We ran HSE06 on the (001) surface of CoPd2 [C2/m] (5.9 Å film) and found that its average DOS within approximately ±0.2 eV of the Fermi level is 0.254 states/eV per atom, its DOS spin polarization near E_F is -21.02 % and its maximum local spin moment is 2.452 μ_B. When VW2Cr3 [P4/mmm, No. 123] is calculated with vdW-DF-cx, the average DOS within approximately ±0.2 eV of the Fermi level is 0.591 states/eV per atom. We ran r2SCAN on a thin (11-20)-oriented layer of Hf3TiP4 (t ≈ 7 Å, outermost P atoms replaced with Sb) and found that its average DOS within approximately ±0.2 eV of the Fermi level is 0.603 states/eV per atom. We ran SOGGA on MgZrSb [P4/nmm, No. 129] and found that its average DOS within approximately ±0.2 eV of the Fermi level is 0.278 states/eV per atom, its shear modulus (VRH average) is 39.67 GPa, its isotropic Young's modulus in the Voigt–Reuss–Hill (VRH) scheme is 101.6 GPa, its elastic constant C11 is 115.3 GPa, its elastic constant C12 is 63.50 GPa and its elastic constant C13 is 43.22 GPa. We ran optB88-vdW on the (11-20) surface of HfTi3As2P2 [P3m1] (7.1 Å film) and found that its average DOS within approximately ±0.2 eV of the Fermi level is 0.767 states/eV per atom. We ran r2SCAN+D3(BJ)-ATM on a (001) slab of Sc2InN [Cmcm, No. 63] (9.0 Å thick layer) and found that its average DOS within approximately ±0.2 eV of the Fermi level is 0.523 states/eV per atom. When the (110) surface of BaSr4Ca [P4/mmm] (13.3 Å film) is calculated with PBEsol (remark: doubtful: this method may have relaxed the cell to another structure than the given one), the average DOS within approximately ±0.2 eV of the Fermi level is 1.341 states/eV per atom. We ran PBEsol on Cu2HgGeSe2Te2 [Fmm2, No. 42] and found that its average DOS within approximately ±0.2 eV of the Fermi level is 0.098 states/eV per atom, its shear modulus (VRH average) is 21.70 GPa, its isotropic Young's modulus in the Voigt–Reuss–Hill (VRH) scheme is 57.99 GPa, its Poisson's ratio (Hill) is 0.336, its polycrystalline longitudinal elastic wave velocity v_l is 3.632 km/s and its S-wave velocity of the polycrystalline material is 1.804 km/s. When a (10-11) film of AlB2 (about 10 Å thick, with Ti for the outermost Al) is calculated with r2SCAN, the average DOS within approximately ±0.2 eV of the Fermi level is 0.353 states/eV per atom. When MgYPd [P-62m] is calculated with r2SCAN+D3(BJ)-ATM, the average DOS within approximately ±0.2 eV of the Fermi level is 0.751 states/eV per atom. We ran BEEF-vdW on Pd4Ag [R-3m, No. 166] and found that its average DOS within approximately ±0.2 eV of the Fermi level is 1.640 states/eV per atom. We ran PBEsol on a (101) slab of Co2Pt3Cu [P4/mmm, No. 123] (10.4 Å thick layer) and found that its average DOS within approximately ±0.2 eV of the Fermi level is 0.953 states/eV per atom, its DOS spin polarization near E_F is -52.37 % and its maximum local spin moment is 2.045 μ_B.